- gaseous B(NH2)2, name: diamidoboron: ωB97X-D3(BJ) B-N distance (center to ligand) 1.405 Å, N-B-N angle 127 degrees
- HI adsorbate on TiN(111) capped with a saturated NH layer in place of the next N layer, coverage 1.08 per nm², reacted: split into I (unbound) and H (on N), 1 I-H bond opened: vdW-DF2 (remark: not checked against measurements; an idealized termination; other products may be lower) reactive adsorption energy from the gas (negative if exothermic) -0.78 eV
- oxidation of the Ge–H bond in GeF3-H by HO2⁻ in water, 3 extra explicit H2O, [etchant] = 1 M, multistep oxidation pathway: LC-ωPBE-D3(BJ)/SMD//B3LYP-D4 (remark: this method missed its lab check) Gibbs energy of the reactant complex relative to the separated reactants (25 °C) 34.5 kJ/mol, Gibbs energy of the first intermediate relative to the separated reactants (adduct, 25 °C) 1.6 kJ/mol, Gibbs energy of the second transition state relative to the separated reactants (4 H transfers, 25 °C) 8.3 kJ/mol, Gibbs energy of the second intermediate relative to the separated reactants (adduct, 25 °C) -58.1 kJ/mol, Gibbs energy of the third transition state relative to the separated reactants (Ge-O forms, 25 °C) -45.8 kJ/mol, Gibbs energy of the third intermediate relative to the separated reactants (adduct, 25 °C) -49.9 kJ/mol
- OH-terminated α-Al2O3(0001) with a bridging-OH coverage of 15.3 per nm², reaction O-MoF5* + H2O → O-MoF4(OH)* + HF (co-reactant's ligand exchange; following O-H* + MoF6 → O-MoF5* + HF; the grafted Mo is bonded to one O of the surface), A = 1.37 nm² per surface cell: transition-state theory on r2SCAN+rVV10 (remark: this method missed its lab check on barriers; the saddle may be that of another motion) log10 of the rate constant of crossing the barrier in s⁻¹ (from the adsorbed state, 300 °C) 4.4, log10 of the rate constant of crossing the barrier in s⁻¹ (from the adsorbed state, 400 °C) 5.2
- O atom transfer from adsorbed WO2F to the Si-terminated (112) surface of tetragonal WSi2, leaving WOF*: harmonic transition-state theory on rev-vdW-DF2 (remark: this method missed its lab check on barriers; the saddle has no imaginary mode on a rigid slab; the surface itself rearranges; the barrier may be too low, as DFT didn't follow the whole path) log10 of the forward rate constant in s⁻¹ (200 °C) 1.0, log10 of the forward rate constant in s⁻¹ (300 °C) 3.0, log10 of the forward rate constant in s⁻¹ (400 °C) 4.5
- gas-phase reaction Zn(CF3)Cl → ZnCl + CF3: a collision-limit estimate on ωB97M(2)//PBE0-D3(BJ) (remark: not checked against measurements) log10 of an upper bound on the high-pressure rate constant in s⁻¹ (200 °C) -14.7, log10 of an upper bound on the high-pressure rate constant in s⁻¹ (300 °C) -9.0, log10 of an upper bound on the high-pressure rate constant in s⁻¹ (400 °C) -4.9
- Si_2O≡Si dangling bond near the interface in Si(001)/SiO2/HfO2, 0.5 Å into the Si from interface 4, the lower (001) face of Si against SiO2, total charge +1, reaction: Si-H + H on an anion → bare Si + H2: HISS (remark: one path at one site in one model; the reactants have a lower arrangement; the same calculation in HSE06 missed its lab check) energy of the initial state relative to the neutral dangling bond alone, H2 in the gas and a hole at the valence edge of Si -0.89 eV
- gas-phase abstraction reaction of H atoms with RhF6 to give RhF5 and HF: PW6B95-D3(BJ) on a saddle from the learned potential OrbMol-v2 (remark: not checked against measurements; DFT didn't confirm this saddle) transition-state electronic energy relative to the separated reactants (triplet path) 63.4 kJ/mol
- free-standing Hf0.5Zr0.5O2 slab (parent phase: monoclinic P21/c, orientation: (100), cation layers: 5), Hf and Zr alternating from plane to plane, clean and uncapped: r2SCAN+rVV10 (remark: not checked against measurements; the k-mesh can miss a band edge) electron affinity (from the bulk band edge, face with the higher vacuum level) 3.57 eV, electron affinity (from the bulk band edge, face with the lower vacuum level) 3.34 eV
- brookite-type TiO2 in which tin replaces 6 of the titanium atoms in 8 formula units, one quasi-random cell, stress-free, space group Pc: r2SCAN+rVV10 (remark: not checked against measurements; the brookite cell's phonons weren't tested) mean bond length of Sn 2.056 Å, effective coordination number of Sn 6, mean bond length of Ti 1.966 Å, effective coordination number of Ti 5.9
- diamond cubic Si, Mn_i, charge +2, spin 5/2, about Td symmetry, nucleus: Si with 4 Si at 2.35 to 2.36 Å, 5.96 Å from the atom with the most spin, mean of 12 alike: hybrid DFT (HSE06) (remark: the isotropic part lacks core polarization) isotropic ²⁹Si hyperfine coupling a -0.39 MHz, axial ²⁹Si hyperfine coupling b (A∥ = a + 2b) -0.17 MHz
- reaction Ir(C2H4)2(acac)* → Ir(C2H4)(acac)* + C2H4* on Ir(211) precovered with 4.4 Al per nm², 1.82 nm² cell, acac: acetylacetonate: optB88-vdW//rev-vdW-DF2 (remark: the same calculation in rev-vdW-DF2 missed its lab check on clean surfaces' barriers; DFT didn't follow the whole path) energy of the transition state relative to the gas-phase reactant -2.98 eV
- an interstitial O2 molecule in amorphous In-Ga-Zn oxide (In:Ga:Zn = 4:1:1), at a site beside a void where it rests at charge 0 as a triplet O2 molecule, with O bonded to In at 2.49 Å, and O bonded to no metal: DD-PBE0 (remark: a learned potential made the glass; not checked against measurements, and a related check on crystals missed; one site in one model) transition level below conduction band (0/-2) 0.95 eV
- c-Si (Fd-3m) at a substitutional B doping level of 9.2×10²⁰ cm⁻³ (atomic fraction 1.85%), periodic neutral impurities, r2SCAN lattice of the undoped host, spin-orbit coupling neglected: LAK on r2SCAN geometries (remark: not checked against measurements) Fermi level below the valence band edge 0.282 eV, Fermi level below the conduction band edge 1.403 eV
- Cl-terminated Ge(001)-(2×1), reaction GeH2(g) + Cl* → GeH2Cl* (insertion in a surface bond) at a surface Ge atom, A = 2.56 nm² per surface cell: HSE06-D3(BJ)//r2SCAN+rVV10 (remark: not checked against measurements; a barrierless path may exist; a lower path may exist) activation barrier (from the adsorbed state) 0.02 eV, transition-state energy (relative to the separated reactants) -0.71 eV, reverse barrier 1.69 eV, overall barrier (largest rise from any state to a later one) 0.03 eV
- bond scission of adsorbed BHBr2 that gives BHBr* and Br* on molybdenum (321): harmonic transition-state theory on RPBE//rev-vdW-DF2 log10 of the forward rate constant in s⁻¹ (200 °C) 12.3, log10 of the forward rate constant in s⁻¹ (300 °C) 12.4, log10 of the forward rate constant in s⁻¹ (400 °C) 12.4, log10 of the backward rate constant in s⁻¹ (300 °C, per site at unit coverages) 2.6, log10 of the reaction probability per collision from the gas (300 °C) 0.0